MS2 gives tetragonal PdFe$_{2}$NbTi$_{2}$ (#139) (remark: doubtful: it includes the strain energy of another functional's geometry) an enthalpy of mixing ΔH$_{mix}$ from the P4/mmm end members Ti$_{3}$Fe$_{2}$Pd and Nb$_{3}$Fe$_{2}$Pd of -6.819 meV atom⁻¹.